First-principles data

compound & symmetry & case & method & result \\
\hline
fergusonite holmium tantalate & C2/c & Ti substituting for Ta, in the growth that favours it most & r2SCAN with HSE06 band edges & midgap formation energy -0.23 eV \\
CuPt-ordered Ga₀.₅Al₀.₅As & - & (011̄8) surface, top layer GaAlAs₂, then GaAlAs₂, from the bulk band edges & r2SCAN meta-GGA & IP 5.32 eV \\
Cl2 F2 In2 Mn1 & C2/m & - & HSE06 hybrid DFT & calculated monolayer bandgap Eg 3.30 eV \\
intermetallic V₂MnRu & P4/mmm & (100) surface, top layer 2 V, then MnRu and, on the other side, top layer MnRu, then 2 V & r2SCAN meta-GGA & mean surface energy γ 2.53 J m-2; directionally averaged mean tensile surface stress f 2.0 N/m \\